Simulation summary

Within r2SCAN+rVV10, LiTlGe2Cl6 in C2/c, #15 is found to have a 6s-projected electron count per Tl site in the occupied bands of 2.0, a centroid of the occupied Tl 6s PDOS (E_VBM = 0) of -3.57 eV, a 6p-projected electron count per Tl site in the occupied bands of 0.7, a 4s-projected electron count per Ge site in the occupied bands of 1.8, a centroid of the occupied Ge 4s PDOS (E_VBM = 0) of -5.50 eV and a 4p-projected electron count per Ge site in the occupied bands of 1.6.
Within r2SCAN+rVV10, TlAuThTe3 in Cmcm, #63 is found to have an average volume of thallium atoms by Bader partitioning of 30.3 Å^3, an average volume of gold atoms by Bader partitioning of 25.7 Å^3, an average volume of thorium atoms by Bader partitioning of 23.1 Å^3 and an average volume of tellurium atoms by Bader partitioning of 37.7 Å^3.
C12H13BN8 in P2_1, #4 was studied in r2SCAN+rVV10, where its elastic stiffness constant C46 equals 2.0 GPa.
Within HSE06, K2AgSnF8 in P-1 is found to have a largest absolute integrated magnetization in any Ag atomic sphere of 0.57 Bohr magnetons and a largest absolute integrated magnetization in any F atomic sphere of 0.11 Bohr magnetons.
Within r2SCAN+U, Mg2ZnNiO4 in P2/m, #10 is found to have an electron effective mass along a direction 14° from [10−1] of 0.32 m_e, an electron effective mass along a direction 13° from [101] of 0.33 m_e and an effective mass of electrons along the crystallographic b axis of 0.34 m_e.
Ti2Mn2Ir2ZnAl in P-4m2 was studied in r2SCAN, where its maximum spin moment within an atomic sphere equals 3.65 Bohr magnetons and its energy of the lowest competing magnetic order relative to the lowest altermagnetic order equals -36 meV per magnetic atom.
Within r2SCAN, ScZrCu in Fmmm, #69 is found to have an EFG V_zz (Sc) of 1.85 ×10²¹ V/m², an EFG asymmetry (Sc) of 0.77, a magnitude of e²qQ/h at the Sc site of 9.81 MHz, a highest-frequency Sc NQR line of 1.97 MHz, an EFG V_zz (Zr) of -12.7 ×10²¹ V/m² and an EFG asymmetry (Zr) of 0.11.
Within r2SCAN+rVV10, K2AuCl4 in P4/mmm is found to have a magnetization M of 0.00 μB per atom.
Within r2SCAN+rVV10, the 119Sn Mössbauer spectrum of SnTaTe2 in P6_3/mmc, #194 is found to have a δ_IS (Sn, rel. to CaSnO3 or SnO2) of 3.16 mm/s, a Sn quadrupole splitting of -0.87 mm/s, an EFG V_zz (Sn) of 10.5 ×10²¹ V/m² and an EFG asymmetry (Sn) of 0.00.
Within r2SCAN, Mg4NiPtIn2 in P-6m2 is found to have an ω_p of 5.27 eV, an rms Fermi velocity ⟨v_F²⟩^(1/2) of 7.70 ×10⁵ m/s, a ρλ of 14.4 ×10⁻¹⁶ Ω m², a lowest free-carrier plasma energy of 3.87 eV, a max. plasma freq. of 5.85 eV and a ρλ product along the best axis of 12.2 ×10⁻¹⁶ Ω m².
AmAsO4 in I41/a was studied in r2SCAN, where its CBM effective mass equals 13.00 m_e.
Within r2SCAN, Zr5Sn3O in P6_3/mcm, #193 is found to have an unscreened plasma energy of the conduction electrons of 2.84 eV, a minimum unscreened plasma energy over polarizations of 2.19 eV, an energy of the lowest-lying plasmon of 16.17 eV, an α_s (opaque sample) of 49 %, a visible transmittance T_vis at a film thickness of 10 nm of 25 % and an energy width ΔE of the hyperbolic window of 0.00 eV.
ZrNiZn2 in Cmcm, #63 was studied in r2SCAN, where its small-sphere absorption in water over the 400–700 nm range equals 15 μm²/μm³ and its small-sphere absorption in water over the 700–1350 nm range equals 5.4 μm²/μm³.
Within r2SCAN, 6H-Ba3LuRu2O9 is found to have a rigidity modulus of 62.6 GPa, a Young's modulus of elasticity of 162 GPa, a lateral contraction ratio ν of 0.30, a density ρ of 7.22 g/cm³, a bulk modulus −V(∂P/∂V) of 134 GPa and an elastic anisotropy index Aᵁ of 0.17.
Within r2SCAN, MnCuSb2 in Amm2, #38 is found to have a density of states at the Fermi energy of 0.45 per eV per atom.
Sc3Mg3Zn2 in R3m was studied in r2SCAN (remark: metallic, and in good metals electrons carry most of the heat), where its Pugh's ratio B/G equals 1.66, its longitudinal acoustic velocity equals 5.54 km/s, its shear sound velocity equals 3.20 km/s, its average sound velocity equals 3.56 km/s, its T_D equals 389 K and its minimum lattice thermal conductivity κ_min equals 0.90 W m-1 K-1.
Within r2SCAN+SOC, C15H12ClN3O5 in P21 is found to have a r²SCAN energy gap with spin-orbit interaction of 1.69 eV.
Li2In2SiS6 in Cc, #9 was studied in r2SCAN, where its energy spacing of the two uppermost valence bands equals 0.00 eV.
sodium trichloromercurate (NaHgCl3) in Pnma, #62 was studied in r2SCAN+rVV10, where its average volume of sodium atoms by Bader partitioning equals 9.4 Å^3, its average volume of mercury atoms by Bader partitioning equals 22.0 Å^3 and its average volume of chlorine atoms by Bader partitioning equals 31.8 Å^3.
Within r2SCAN, Ta3WMo in P-1 is found to have an elastic stiffness constant C45 of 3.0 GPa, an elastic stiffness constant C46 of -0.4 GPa and an elastic stiffness constant C56 of -2.3 GPa.
BaYSi4N7 in P6_3mc, #186 was studied in r2SCAN, where its Pugh's ratio B/G equals 1.56, its longitudinal acoustic velocity equals 8.55 km/s, its shear sound velocity equals 5.02 km/s, its average sound velocity equals 5.57 km/s, its T_D equals 723 K and its minimum lattice thermal conductivity κ_min equals 2.0 W m-1 K-1.
NiPt4Cu3 in I4/mmm, #139 was studied in r2SCAN, where its logarithmic derivative of the magnetic moment with respect to volume equals 0.57 and its bulk modulus −V(∂P/∂V) equals 218 GPa.
Cd4ZnTe5 in R3m was studied in r2SCAN+rVV10, where its EFG V_zz (Zn) equals -0.83 ×10²¹ V/m², its EFG asymmetry (Zn) equals 0.00, its magnitude of e²qQ/h at the Zn site equals 2.45 MHz and its highest-frequency Zn NQR line equals 0.734 MHz.
In2TeSe in P-6m2, #187 was studied in r2SCAN+rVV10, where its m*_DOS (electrons) equals 0.11 m_e, its 300 K effective density of conduction-band states N_C equals 8.7e+17 per cm³, its spacing of the two lowest CBs equals 1.23 eV, its effective mass (holes) equals 0.24 m_e, its hole DOS effective mass equals 0.55 m_e and its valence-band effective DOS at 300 K equals 1e+19 per cm³.